| crystal | space group | case | theory | remark | result |
|---|---|---|---|---|---|
| YAu5 | P-62m | - | DFT (PBEsol) | - | formation energy -0.43 eV atom⁻¹ |
| Pt6MgSi | #123 | - | hybrid DFT (HSE06) | - | density of states N(E) averaged over approximately EF ± 0.2 eV 0.483 states/eV per atom |
| Ga3InBa | #119 | - | DFT (PBEsol) | - | density of states N(E) averaged over approximately EF ± 0.2 eV 0.242 states/eV per atom |
| Cd2Pb4Se3Te3 | #8 | - | hybrid DFT (HSE06) | - | formation energy -0.50 eV atom⁻¹ |
| AlGaSb2S6 | #160 | - | DFT (LDA) | - | theoretical minimum direct band gap 0.545 eV |
| InSc2YN4 | #65 | +1% biaxial strain in the (001) plane | revTPSS | - | average volume per atom 12.9 Å^3/atom |
| Cu6Ge2S | P-62m | - | DFT (PBEsol) | - | wavenumber of the lowest-lying optical phonon at the Brillouin zone centre (negative if imaginary) 64.09 cm-1 |
| Sr2Cs2PAs | #99 | - | hybrid DFT (HSE06) | - | theoretical minimum direct band gap 1.919 eV |
| MgPt2Ni | Cmmm | +4.5% shear strain between [010] and [100] | DFT (r2SCAN) | - | net magnetic moment μ 0.28 μ_B/atom |
| Ni9CoMn2 | #164 | - | DFT (PBEsol) | - | shear sound speed (polycrystalline) 3.444 km s⁻¹; Debye temperature derived from elastic moduli 518.6 K |
| CaMg2SbAs | P3m1 | - | PET-OMAD-S (machine-learned potential) | without LO-TO splitting | maximum zone-center phonon frequency (no LO-TO splitting) 257 cm-1 |
| PtCa2Se | #123 | - | DFT (PBEsol) | - | average volume per atom 24.6 Å^3/atom |
| TiHfCa2Sb4 | #10 | - | DFT (r2SCAN) | - | density of states N(E) averaged over approximately EF ± 0.2 eV 0.245 states/eV per atom |
| RuCaSr2Se6 | #87 | - | DFT (r2SCAN) | - | crystallographic density Dx 5.046 g/cm3; average nearest-neighbor distance ⟨dNN⟩ 2.686 Å; unit cell dimension a 6.701 Å; lattice constant c 11.59 Å; mean first-shell distance ⟨R⟩ for the Se site 2.549 Å |
| AuNb2Ta3 | #123 | - | DFT (r2SCAN) | - | c-axis resistivity–mean free path product 14.72 10⁻¹⁶ Ω m² |
| Cd2SrBaF8 | #8 | - | DFT (PBEsol) | - | mh* (harmonic average over directions) 2.771 m0; highest phonon frequency at q = 0 for the cell used in the calculation 447.8 cm-1 |